Calculated properties

When ordered Zr0.5Ti0.5Se1.5Te0.5 (Cm, No. 8) (external pressure of 1.5 GPa) is calculated with PBEsol+DMFT, the max. long-lived d moment (PM state) is 0.048 Bohr magnetons, the largest instantaneous d-electron local moment is 1.493 Bohr magnetons and the quasi-particle mass in units of the bare band mass is 1.079. When Ac2SeTeCl2 (P-3m1, No. 164) is calculated with r²SCAN, the single-crystal elastic constant C13 is 35.39 GPa, the single-crystal elastic constant C33 is 51.01 GPa, the single-crystal elastic constant C44 is 21.89 GPa and the isotropic Poisson ratio (VRH) is 0.427. We ran LDA on FeAu2In (Pmmm, No. 47) and found that its bulk modulus K is 156 GPa. When In4ZrTe4 (P-1, No. 2) is calculated with PBEsol, the formation energy per atom is -0.37 eV per atom.